{"formula": "Nb8C3N5", "sg": "Amm2", "xc": "BEEF-vdW", "electronic DOS in a window of about ±0.4 eV centered on the Fermi energy [states/eV per atom]": 0.453}
{"formula": "SnSi3C2Ge2", "sg": "Pm", "case": "Nb_{Sn} center (site 1 of 2), 1 out of 4", "xc": "PBEsol", "electronic DOS in a window of about ±0.4 eV centered on the Fermi energy [states/eV per atom]": 0.222}